Within LAK on r²SCAN geometries, an O atom (bonded to 2 In, 1 Ga and 1 Zn at 1.89 to 2.43 Å) in a-InGaZnO₄ (cooling rate 3 K/ps) (quenched structure 2, no defects) (remark: such values missed their lab check; a learned potential made the glass) is found to have a quadrupole coupling C_Q of ¹⁷O of 2.70 MHz.